MoF$_6$ adsorbate on a hydroxylated monoclinic HfO$_2$(001) surface with a bridging OH coverage of 7.6 per nm², coverage 0.95 per nm², reacted: split into MoOF5 (with O from the surface, on Hf) and F (on Hf), 1 Mo-F bond opened by rev-vdW-DF2//r2SCAN+rVV10 (remark: not checked against measurements; other products may be lower) → reactive adsorption energy E$_{ads}$ vs. gas-phase adsorbate (more negative = stronger binding) -2.59 eV
WCl$_5$ adsorbed on bare Ti-terminated TiN(111), coverage 1.08 per nm², reacted: split into W (on Ti) and 5 × Cl (on Ti), 5 W-Cl bonds opened by r2SCAN+rVV10 (remark: this method missed its lab check; the slab's magnetism is unchecked; the slab's magnetism is probably much exaggerated; other products may be lower) → reactive adsorption energy E$_{ads}$ vs. gas-phase adsorbate (more negative = stronger binding) -11.22 eV